Calculated properties

Ba2IrCuO6 [I4/m], K substituting for Ba, 1 in 6 | r²SCAN (remark: not the ground state) | density of electronic states g(E) within roughly 0.4 eV on either side of the Fermi level: 0.372 states/eV per atom | spin polarization near the Fermi level: 58.83 % | net spin magnetization integrated over the cell: 10.82 μB | maximum local spin moment: 1.206 μB
MgPd4Sn2 [R-3m] | HSE06 | density of electronic states g(E) within roughly 0.4 eV on either side of the Fermi level: 0.376 states/eV per atom
1T-TaS2 [P-3m1], Se substituting for Ta, 1 in 9 | HSE06+D3(BJ) | density of electronic states g(E) within roughly 0.4 eV on either side of the Fermi level: 0.267 states/eV per atom
NbVW2 [F-43m], neutral point defect Nb_{W} (next to 4 V and 4 W), 32-atom cell | HSE12 | density of electronic states g(E) within roughly 0.4 eV on either side of the Fermi level: 0.741 states/eV per atom
As3SbTe4Y8 [R-3m] | SG4 | density of electronic states g(E) within roughly 0.4 eV on either side of the Fermi level: 0.374 states/eV per atom
fcc Pd, point defect Ti_{Pd}, 1 in 27 | optB88-vdW | density of electronic states g(E) within roughly 0.4 eV on either side of the Fermi level: 1.509 states/eV per atom
AgGa2Pd2Sc [P-3m1] | HSE12s | density of electronic states g(E) within roughly 0.4 eV on either side of the Fermi level: 0.345 states/eV per atom
CuNiPdSn [I-4m2], point defect Bi_{Sn}, 1 in 8 | PBEsol | density of electronic states g(E) within roughly 0.4 eV on either side of the Fermi level: 0.467 states/eV per atom
ordered Ta0.25Nb0.75Pt2 [Immm] | r²SCAN | density of electronic states g(E) within roughly 0.4 eV on either side of the Fermi level: 0.407 states/eV per atom
Ti4SiN2 [Cmcm] | HSE06 | density of electronic states g(E) within roughly 0.4 eV on either side of the Fermi level: 0.378 states/eV per atom
CGeSi2 [Pmn21] | HSE06 | density of electronic states g(E) within roughly 0.4 eV on either side of the Fermi level: 0.030 states/eV per atom
full-Heusler Co2FeGe | vdW-DF-cx | density of electronic states g(E) within roughly 0.4 eV on either side of the Fermi level: 1.176 states/eV per atom | maximum local spin moment: 2.785 μB
Au3Ga5La2 [P-4m2], neutral point defect v_{Ga} (site 2 of 4), 30-atom cell | WC | density of electronic states g(E) within roughly 0.4 eV on either side of the Fermi level: 0.486 states/eV per atom
Ta4CN [C2/m], neutral N-on-C antisite, 36-atom cell | r²SCAN | density of electronic states g(E) within roughly 0.4 eV on either side of the Fermi level: 0.383 states/eV per atom
L21 AlCo2Nb, point defect Fe_{Co}, 1 in 16 | BEEF-vdW | density of electronic states g(E) within roughly 0.4 eV on either side of the Fermi level: 0.427 states/eV per atom | spin polarization near the Fermi level: 53.36 % | net spin magnetization integrated over the cell: 15 μB | maximum local spin moment: 1.027 μB
Ca2Ag6Zn [P-3m1], Cu substituting for Ag, 1 in 18 | OFR2 | density of electronic states g(E) within roughly 0.4 eV on either side of the Fermi level: 0.368 states/eV per atom